- SrGeN2 in I-42d: mBEEF computed energy band gap 3.35 eV
- Al3InN3P in Pm: r2SCAN meta-GGA theoretical density 4.088 g/cm^3, mean NN distance 1.971 Å, length of lattice vector a 5.356 Å, b 3.364 Å, length of lattice vector c 6.059 Å, cell angle beta (conventional cell) 90.45 deg
- Rb2GaScO4 in P2/m: DFT-LDA average ε∞ 4.139, polarization-averaged long-wavelength refractive index 2.034
- ordered Mg0.5Hg0.25Zn0.25Te0.25Se0.75 in Pmm2: DFT (PBEsol) effective mass of electrons 0.10 m_0